DFT results

With r²SCAN, we obtain for Ti3Mo2Tc2 in Cmcm a mean formation energy of a set of vacancies of 2.26 eV.